Computed values

DFT-r2SCAN predicts that CsHgBrCl₂ (P2₁/m) has a crystallographic density Dx of 4.287 g cm⁻³, an average distance from each atom to its closest neighbor of 2.687 Å, a unit-cell edge length a of 7.893 Å, a unit-cell parameter b of 6.200 Å, a unit cell dimension c of 7.919 Å and a lattice parameter β (conventional cell) of 104.5 deg.
HSE06+D3(BJ) gives a Br atom occupying an I lattice site (BrI) (site 2 of 3) in Ta₃TeI₇ (P6₃mc) (substitution level 1/28) (remark: doubtful: it includes the strain energy of another functional's geometry) a ΔE_sub of -0.4 eV.